compound & system & functional & remark & result \\
\hline
gaseous B(vinyl)3⁻ & doublet, anion of: trivinylborane & ωB97X-D3(BJ) & - & zero-point energy 3.506 eV \\
gaseous AlCl2(NHtBu)⁺ & doublet, cation of: (tert-butylamido)dichloroaluminium & ωB97X-D3(BJ) & - & zero-point energy 3.842 eV \\
gaseous AsBr3 & name: arsenic tribromide & ωB97X-D3(BJ) & - & zero-point energy 0.079 eV \\
gaseous Zn(SiMe3)2 & name: bis(trimethylsilyl)zinc & ωB97X-D3(BJ) & - & zero-point energy 6.094 eV \\
gaseous Te(SiH3)2 & name: bis(silyl)tellurium & ωB97X-D3(BJ) & - & zero-point energy 1.389 eV \\
gaseous PbS⁻ & doublet, anion of: lead monosulfide & ωB97X-D3(BJ) & - & zero-point energy 0.025 eV; harmonic wavenumber 404 cm-1 \\
gaseous AlF3(thf)⁺ & doublet, in loosely held pieces, cation of: trifluoro(tetrahydrofuran)aluminium & ωB97X-D3(BJ) & - & zero-point energy 3.353 eV \\
gaseous VBr3 & name: vanadium tribromide & ωB97X-D3(BJ) & - & zero-point energy 0.074 eV \\
gaseous SiEt(OMe)⁺ & doublet, cation of: ethyl(methoxo)silicon & ωB97X-D3(BJ) & - & zero-point energy 2.944 eV \\
gaseous Ta(NMe2)3⁻ & doublet, anion of: tris(dimethylamido)tantalum & ωB97X-D3(BJ) & the ion is at best metastable & zero-point energy 6.596 eV \\
gaseous ZnEt⁻ & singlet, anion of: ethylzinc & ωB97X-D3(BJ) & - & zero-point energy 1.682 eV; lowest harmonic wavenumber 149 cm-1; highest harmonic wavenumber 3054 cm-1 \\
gaseous Al(vinyl)Cl2⁻ & doublet, anion of: dichloro(vinyl)aluminium & ωB97X-D3(BJ) & - & zero-point energy 1.206 eV; lowest harmonic wavenumber 80 cm-1; highest harmonic wavenumber 3172 cm-1 \\
gaseous Sn(dmamp)⁺ & singlet, cation of: (1-dimethylamino-2-methyl-2-propoxo)tin & ωB97X-D3(BJ) & - & zero-point energy 5.498 eV \\
gaseous AuF3 & name: gold trifluoride & ωB97X-D3(BJ) & - & zero-point energy 0.157 eV \\
gaseous SiF2(SH)⁺ & singlet, cation of: difluoro(sulfanyl)silicon & ωB97X-D3(BJ) & - & zero-point energy 0.457 eV; lowest harmonic wavenumber 205 cm-1; highest harmonic wavenumber 2678 cm-1 \\
gaseous ZnCpEt & name: (cyclopentadienyl)(ethyl)zinc & ωB97X-D3(BJ) & - & zero-point energy 4.050 eV \\
gaseous YBr2 & name: yttrium dibromide & ωB97X-D3(BJ) & - & zero-point energy 0.037 eV \\
gaseous MoCl3(PMe3)2 & name: trichlorobis(trimethylphosphine)molybdenum & ωB97X-D3(BJ) & - & zero-point energy 6.405 eV \\
gaseous Ir(acac)(C4H6) & name: (acetylacetonato)(butadiene)iridium & ωB97X-D3(BJ) & - & zero-point energy 5.549 eV \\
gaseous WF6⁻ & doublet, anion of: tungsten hexafluoride & ωB97X-D3(BJ) & - & zero-point energy 0.302 eV; lowest harmonic wavenumber 22 cm-1; highest harmonic wavenumber 692 cm-1 \\
gaseous Rh(CO)(NH3)⁺ & triplet, cation of: ammine(carbonyl)rhodium & ωB97X-D3(BJ) & a ground state's spin is unsure & zero-point energy 1.285 eV; lowest harmonic wavenumber 105 cm-1; highest harmonic wavenumber 3568 cm-1 \\
gaseous ZnH(hmds)⁺ & doublet, cation of: (bis(trimethylsilyl)amido)hydridozinc & ωB97X-D3(BJ) & - & zero-point energy 6.419 eV \\
gaseous Be(OH)2 & name: dihydroxoberyllium & ωB97X-D3(BJ) & - & zero-point energy 0.759 eV; lowest harmonic wavenumber 209 cm-1; highest harmonic wavenumber 4007 cm-1 \\
gaseous Ni(CO)3⁻ & doublet, anion of: tricarbonylnickel & ωB97X-D3(BJ) & - & zero-point energy 0.632 eV; lowest harmonic wavenumber 64 cm-1; highest harmonic wavenumber 2044 cm-1 \\